{"compound": "gas-phase dissociative ionization e⁻ + WEtF5 → WEtF4⁺ + F + 2 e⁻", "method": "B2GP-PLYP-D3(BJ)//ωB97X-D3(BJ)", "remark": "not checked against measurements", "thermochemical threshold energy at 0 K [eV]": 12.42}
{"compound": "non-crystalline In-Ga oxide of metal composition In:Ga = 1:2", "system": "O atom (bonded to 3 In and 1 Ga; 2.87 Å from the defect) at interstitial H (charge -1; as H on metal; nearest metals In at 1.8 Å, Ga at 1.9 Å, Ga at 3.2 Å, In at 3.3 Å and Ga at 3.7 Å)", "method": "r²SCAN", "remark": "not checked against measurements; a learned potential made the glass; usually not the lowest form at this charge; without the cell's charged background, about 0.2 eV higher per unit of positive charge; with the core hole its sign may differ", "initial-state O 1s binding-energy shift (relative to its element's mean in the defect-free film) [eV]": 0.14, "initial-state O 1s binding-energy shift (relative to the same atom without the defect) [eV]": -0.21}
{"compound": "gas-phase ion-pair dissociation e⁻ + HfOF2 → HfF2⁺ + O⁻ + e⁻", "method": "PBE0-D3(BJ)//ωB97X-D3(BJ)", "remark": "not checked against measurements", "thermochemical threshold energy at 0 K [eV]": 13.01}
{"compound": "the gas-phase dissociative ionization e⁻ + WF6 → WF5 + F⁺ + 2 e⁻", "method": "r2SCAN-D4//ωB97X-D3(BJ)", "remark": "not checked against measurements", "thermochemical threshold energy at 0 K [eV]": 22.94}
{"compound": "gaseous GaMe2(NEt2)", "system": "name: (diethylamido)dimethylgallium", "method": "B2GP-PLYP-D3(BJ)//ωB97X-D3(BJ)", "remark": "not checked against measurements", "adiabatic ionization energy [eV]": 7.28}
{"compound": "MgO", "space_group": "Fm-3m", "system": "C migration by the interstitial mechanism, path: the lowest for long-range travel, charge +4", "method": "PBEsol", "remark": "not checked against measurements", "lowest principal value of the saddle's elastic dipole less the ground state's orientation average (positive if it expands the crystal) [eV]": -8.3, "middle principal value of the saddle's elastic dipole less the ground state's orientation average (positive if it expands the crystal) [eV]": 5.0, "highest principal value of the saddle's elastic dipole less the ground state's orientation average (positive if it expands the crystal) [eV]": 18.0}
{"compound": "C", "space_group": "Fd-3m", "system": "interstitial W, neutral, 1e20 defects/cm³, 300 K, relaxation-time approximation", "method": "HSE06 (partly with r2SCAN force constants) + T-matrix and Boltzmann transport", "remark": "the same calculation in r2SCAN missed its lab check; from a small supercell, whose images affect the defect strongly", "phonon frequency (below which 50% of the heat is carried) [THz]": 12, "phonon mean free path (below which 50% of the heat is carried) [nm]": 120}
{"compound": "magnesium impurity at the (10-11)[1-210] symmetric tilt boundary in hexagonal close-packed ruthenium", "system": "substituting on the most compressed Ru site, one solute atom per 0.66 nm²", "method": "r²SCAN", "remark": "this method missed its lab check", "segregation energy from a substitutional site in bulk Ru (negative if bound) [eV]": -0.30}
{"compound": "H2O adsorbed on Si(111), with one OH on each top Si atom", "system": "coverage 0.87 per nm², intact", "method": "r2SCAN+rVV10", "remark": "not checked against measurements; an idealized termination", "adsorption energy (negative if bound) [eV]": -0.83}
{"compound": "surface reaction MoO(OH)N(ads) + H(ads) → MoON(ads) + H2O(ads) on Mo/N-terminated β-Mo2N(001)", "method": "harmonic transition-state theory on RPBE//rev-vdW-DF2", "remark": "the saddle is only one stage's, and another may be higher; DFT didn't follow the whole path", "log10 of the forward rate constant in s⁻¹ (200 °C, per site at unit coverages)": -6.3, "log10 of the forward rate constant in s⁻¹ (300 °C, per site at unit coverages)": -2.8, "log10 of the forward rate constant in s⁻¹ (400 °C, per site at unit coverages)": -0.4, "log10 of the backward rate constant in s⁻¹ (300 °C, per site at unit coverages)": 11.0}
{"compound": "the aqueous cleavage of the Si-N bond of Si(NH2)3-N(SiH3)2 (a cluster model of silicon nitride) by HF with H3O⁺", "system": "3 further explicit waters, etchant at 1 mol/L, its parts already together, associative path", "method": "DLPNO-CCSD(T)/CBS//B3LYP-D4 plus ωB97M-V/SMD solvation", "remark": "this method missed its lab check", "Gibbs energy of the fourth intermediate relative to the separated reactants (adduct, 25 °C) [kJ/mol]": -164.9, "Gibbs energy of the fifth transition state relative to the separated reactants (2 H transfers, 25 °C) [kJ/mol]": -75.5, "Gibbs energy of the fifth intermediate relative to the separated reactants (adduct, 25 °C) [kJ/mol]": -98.0, "Gibbs energy of the sixth transition state relative to the separated reactants (Si-N breaks, 25 °C) [kJ/mol]": -90.3, "Gibbs energy of the product complex relative to the separated reactants (25 °C) [kJ/mol]": -195.5}
{"compound": "3C-SiC (F-43m) at a substitutional Te doping level of 7.6×10²⁰/cm³ (1.56% of Si sites)", "system": "periodic array of neutral dopants, at the undoped r2SCAN lattice, no spin-orbit coupling", "method": "r²SCAN", "remark": "not checked against measurements", "Fermi level above the conduction band edge (undoped host with as many electrons in rigid bands) [eV]": 0.643, "density of states at the Fermi level (undoped host with as many electrons in rigid bands) [per eV per cm³]": 4e+21}